Simulation summary

[DFT (PBEsol)] YPdTl [P31m], Sn-on-Tl substitution, 1/9 substitution: mean density of states in a window of roughly ±0.4 eV centred on E_F = 0.587 states/eV per atom
[AM05] Ba2Ga6SiGe [Amm2]: mean density of states in a window of roughly ±0.4 eV centred on E_F = 0.272 states/eV per atom
[DFT (PBEsol)] V3B2 [P4/mbm]: mean density of states in a window of roughly ±0.4 eV centred on E_F = 0.397 states/eV per atom
[HSE06 hybrid DFT] Ti2Rh [I4/mmm]: mean density of states in a window of roughly ±0.4 eV centred on E_F = 0.356 states/eV per atom